Formula, System, Theory, Remark, Result
"thermal ALD of ScSi on Sc/Si-terminated ScSi(010) (axes c < a < b) from ScBr3, then SiH2I2", "doses: 10 Pa for 2 s then 100 Pa for 10 s, with 5 s purges", a mean-field microkinetic model on RPBE//rev-vdW-DF2 (worse than guessing on published processes), "this model missed its lab check; the model has no silicide that is richer in Si; some by-products' volatility is assumed; no growth of ScSi; that may be false, as this functional puts deposition too far uphill", net Sc growth per cycle (100 °C) 0.00 atoms/nm²; net Sc growth per cycle (200 °C) 0.00 atoms/nm²; net Sc growth per cycle (300 °C) 0.00 atoms/nm²; net Sc growth per cycle (400 °C) 0.00 atoms/nm²
amorphous Ga-Zn oxide (Ga:Zn = 5:1), "Ga atom (bonded to 4 O; 3.31 Å from the defect) at an O vacancy holding two H (charge 0; as two H on metals; the missing O was bonded to 2 Ga and 1 Zn; nearest metals Ga at 1.7 Å, Ga at 1.9 Å, Zn at 2.0 Å, Ga at 3.0 Å and Ga at 3.2 Å)", HSE06 on r2SCAN geometries, such values missed their lab check; a learned potential made the glass, quadrupole coupling C_Q of ⁷¹Ga -13.9 MHz